Calculated properties

* MgO, substitutional Pb on the Mg site, defect charge +1, electron spin 1/2, local symmetry close to Oh: DD-PBE0 on HSE06 geometries total spin population on the Mg atoms 0.02 electrons, total spin population on the O atoms 0.68 electrons, total spin population on the Pb atoms 0.30 electrons
* beta-N₄Si₃, Mg-O pair (Mg_Si–Oᵢ), spin-1/2 center with charge -1, near-Cs symmetry: r2SCAN on HSE06 geometries total spin population on the Mg atoms 0.01 electrons, total spin population on the N atoms 0.42 electrons, total spin population on the O atoms 0.55 electrons, total spin population on the Si atoms 0.02 electrons